{"formula": "Ta3NbO10", "sg": "Pmm2", "case": "+4.5% uniaxial strain along [001], other dimensions held", "xc": "DFT-r2SCAN", "electron effective mass [m_e]": 0.72}
{"formula": "YSc2In2N5", "sg": "#44", "case": "(001) biaxial strain, ε = -2%", "xc": "DFT (LDA)", "electron effective mass [m_e]": 0.26}